At the DFT-r2SCAN level, a Si dangling bond (backed by three Si, a centre of the Pb family) with added SH near the interface of Si4O5N2/Si(001) (at a depth of 0.9 Å in the Si from interface 1) (remark: one site in one model; this method missed its lab check) shows a r(S-H) at charge 0 of 1.344 Å, a harmonic S-H stretch wavenumber, charge state 0 of 2616 cm⁻¹, a fundamental S-H stretch frequency (anharmonic), charge state 0 of 2507 cm⁻¹, a harmonic S–D stretching frequency, charge state 0 of 1878 cm⁻¹ and an anharmonic fundamental S–²H stretch wavenumber, charge state 0 of 1822 cm⁻¹.